Calculations on gaseous YH(OiPr)2⁻ (doublet, anion of: hydridodiisopropoxoyttrium) with ωB97X-D3(BJ) yield a Hirshfeld atomic charge of Y of 0.12 e, a Hirshfeld partial charge on the terminal hydrogen bound to the central yttrium of -0.31 e, a Hirshfeld charge on each isopropoxo ligand of -0.40 e, a Hirshfeld spin density on Y of 0.92, a spin population (Hirshfeld) of the terminal hydrogen attached to the central yttrium of 0.02 and a Hirshfeld spin population on each isopropoxo ligand of 0.02.